crystal, symmetry, functional, bulk modulus B [GPa]
V2TeO7, P212121, r²SCAN, 15